Compound, Space group, System, Method, Remark, Volume [A^3/atom]
NbPd, "P4/mmm, No. 123", -, GGA-PBEsol, doubtful: the cell isn't fully relaxed, 15.7
MoCo2Ti, "I4/mmm, No. 139", pressurized to 10 GPa, GGA-PBEsol, -, 12.0
B1 GeC, -, -, r²SCAN, -, 10.3
Co2PtMn, "Pmmm, No. 47", -, SOGGA, not the ground state, 11.4
Nb2GaC MAX phase, P63/mmc, +0.8% uniaxial strain along [11-20], HSE, -, 14.3
HfSi4C5, R3m, -, r²SCAN, -, 11.4
LaZrNi2Ge2, "P-3m1, No. 164", -, r²SCAN, -, 18.4
CoIrGeSi3, "R3m, No. 160", -, r2SCAN-L, -, 14.6
TaNb3Ni8, "P3m1, No. 156", +0.5% equibiaxial strain in (10-10), PET-OMAD-S (machine-learned potential), -, 12.6
IrCo3CuAl3, "P4mm, No. 99", -, GGA-PBEsol, -, 12.1
BaAl2HfO6, I-42m, -, r²SCAN, -, 10.7
BeHg3S2Te2, "R3m, No. 160", -, SG4, -, 26.6